DFT results

Compound	System	Method	Remark	ε(0/-1) − E<sub>VBM</sub>, a-La<sub>2</sub>O<sub>3</sub> [eV]
hydrogen interstitial near the heterointerface of an amorphous La<sub>2</sub>O<sub>3</sub> film on amorphous SiO<sub>2</sub>	1.6 Å deep in the a-La<sub>2</sub>O<sub>3</sub> layer measured from interface 1, with bonds to 1 La and 1 O when charged +1, and to 3 La when charged -1	TASK	one site in one model; a metastable level in HSE06; the H stays a proton, with its electrons on the stack's own atoms; not converged with the cell's size; its depth differs with its charge; the same calculation in HSE06 missed its lab check	1.07